Computed values

A neutral Ba vacancy in Ba2AuN2 [P-1] (30-atom cell, from the pure elements) was studied in PET-OMat-S (machine-learned potential), where its defect formation energy equals 2.36 eV.

Within r²SCAN, a neutral La vacancy (next to 4 Cl and 2 In) in La4InCl5 [C2/m] (30-atom cell, from the pure elements) is found to have a defect formation energy of 1.26 eV.

Within r²SCAN, Mn replacing Ru in tetragonal RuZnSn<sub>4</sub> [I4/mcm, No. 140] (1 out of 4) (remark: doubtful: the k-mesh, or the interpolation on it, may be too coarse) is found to have a density of states within about 0.4 eV of the Fermi energy of 0.180 states/eV per atom.

Within HSE, Zn2SnGeO6 [R3] is found to have a computed band gap E<sub>g</sub> of 3.36 eV.